1. substrate-free film of 10 cation layers cut parallel to (11-20) from a wurtzite-type ZnO crystal (P63mc), exchange of one O for 2 Cl on both faces, 1 per face per 29 Å² cell: r²SCAN+rVV10 (remark: not checked against measurements) mean bond length of Cl bound to 2 cations (at the surface) 2.33 Å, mean Bader charge of Cl bound to 2 cations (at the surface) -0.59 e, mean bond length of Cl bound to 3 cations (at the surface) 2.42 Å, mean Bader charge of Cl bound to 3 cations (at the surface) -0.63 e, mean bond length of O bound to 3 cations (at the surface) 1.87 Å, mean Bader charge of O bound to 3 cations (at the surface) -1.25 e
2. t-phase HfO<sub>2</sub> (space group P42/nmc) with 3.12 cation% Sr and 3.12 cation% W, σ = 0, single SQS configuration, Hf<sub>30</sub>SrWO<sub>64</sub>: r²SCAN+rVV10 (remark: the tetragonal cell is distorted, and is tetragonal only on average) effective coordination number of O 3.2, mean bond length of O 2.122 Å
3. OH/H-terminated Ge(100)-(2×1) (one of each per dimer, all OH on the same side of the dimer row), band of the Hf-N stretch of N bonded to two C and Hf (mixed with the rock of CH3 bonded to N; symmetric N-C stretch of CH3 bonded to N; 2 modes per cell) at the reacting site after the step O-H* + Hf(NMe2)4 → O-Hf(NMe2)3* + HNMe2, cell area 1.3 nm²: GGA-PBEsol (remark: another conformer than in r2SCAN+rVV10; the product may have lower forms) mean length of the stretching bonds 2.048 Å
4. amorphous In-Ga-Zn-O (In:Ga:Zn = 1:4:1), O atom (bonded to 1 In, 2 Ga and 1 Zn at 1.95 to 2.33 Å), quenched structure 7, no defects: r²SCAN (remark: such values missed their lab check; a learned potential made the glass) quadrupole coupling C_Q of ¹⁷O 1.49 MHz, field-gradient asymmetry η 0.72
5. Os2Al3 [I4/mmm], free-standing 0.63 nm diameter [100] nanowire, 7 atoms per repeat, as Al4Os3: r²SCAN (remark: magnetic here, unlike the bulk, perhaps spuriously) mean change in bond length on relaxing from the ideal cut -2.4 %, largest distance between nuclei across the wire 4.6 Å
6. hydroxylated In<sub>2</sub>O<sub>3</sub>(111) (bixbyite) with 3.4 μ-OH per nm², reaction O-H* + SiCl4 → O-SiCl3* + HCl (first ligand exchange), 1.78 nm² supercell: RPBE//r²SCAN+rVV10 (remark: r2SCAN+rVV10 missed its lab check on barriers; a barrierless path may exist; a higher saddle may lie on the way; the saddle covers only a later part of the step; the saddle covers only part of the step) reverse barrier (from the adsorbed products) 0.02 eV
7. Pt(111), with a quarter layer of O in fcc hollows (2×2), C atom (in C8H10O2Ru; bonded to O and Ru, and to Pt of the surface; one of 2 alike) of the adsorbed product of the step Ru(dmbd)(CO)3 → Ru(dmbd)(CO)2* + CO* (dmbd = 2,3-dimethylbutadiene), coverage 0.94 per nm²: r²SCAN ΔSCF on r²SCAN+rVV10 geometries (remark: not checked against measurements; the program warned about the relaxation's electronic state; the product may have lower forms) core-level C 1s binding-energy shift (relative to C bonded to O and Ru in gaseous Ru(dmbd)(CO)3, after adding the adsorbate-free surface's work function) -1.53 eV, initial-state part of the C 1s shift (relative to C bonded to O and Ru in gaseous Ru(dmbd)(CO)3, after adding the adsorbate-free surface's work function) 1.06 eV, final-state (screening) part of the C 1s shift (relative to C bonded to O and Ru in gaseous Ru(dmbd)(CO)3, after adding the adsorbate-free surface's work function) -2.59 eV
8. Si(100)-2×1 slab with the dangling bond of every dimer atom saturated by one H, reaction Si-H* + Zr(MeCp)2Me(OMe) → Si-Zr(MeCp)2(OMe)* + CH4 (ligand exchange on a hydrogen-ended surface), 1.18 nm² supercell: HSE06-D3(BJ)//r²SCAN+rVV10 (remark: not checked against measurements) adsorption energy before reaction (negative if bound) -0.82 eV, reaction energy (from the separated reactants to the separated products) -1.13 eV, reaction energy (from the separated reactants to the separated products, at the best site found) -1.64 eV, reaction energy (from the separated reactants to the adsorbed products, before desorption) -1.29 eV, desorption energy of the gaseous product 0.16 eV